Calculated properties

Q: What does r2SCAN meta-GGA give for the S-H pair (S_C–H_i) in 4H-carborundum (at the k site of C, total magnetic moment 0 μ_B for q = +3 and 1 μ_B for q = +2) (remark: it has rearranged away from the named sites; one charge is never the lowest (negative U); the pair isn't bound at some charges; this method missed its lab check)?
A: The charge-state transition level (3+/2+) referenced to the VBM is 1.06 eV and the charge-state transition level (3+/2+) under the CBM is 1.55 eV.

Q: What does DD-r²SCAN give for the Ge-O pair (Ge_Si–O_N) in β-trisilicon tetranitride [P63/m] (most stable configuration of each charge state) (remark: not checked against measurements)?
A: The charge-state transition level (1+/1−) referenced to the VBM is 3.58 eV, the pressure derivative of the (+1/-1) level position above the valence-band maximum is 4 meV/GPa and the pressure coefficient of EC − ε(+1/-1) is 10 meV/GPa.

Q: What does r²SCAN with HSE06 band edges + a polaron self-interaction correction give for Hf on Ga's site in Ga3AlP4 [P-43m] (an ordered alloy) (remark: spin-orbit coupling matters here, and is left out; less sure for a partly filled d or f shell; this method missed its lab check)?
A: The charge-state transition level (1+/0) referenced to the VBM is 1.55 eV and the donor ionization energy (1+/0) is 0.74 eV.

Task: estimate the HSE06 + a hydrogenic model with r²SCAN's band mass result for Se on the As site in luzonite-type Ga0.75Al0.25As (atomically ordered alloy) (remark: this method missed its lab check).
Answer: charge-state transition level (1+/0) referenced to the VBM 1.67 eV and donor ionization energy (1+/0) 0.00 eV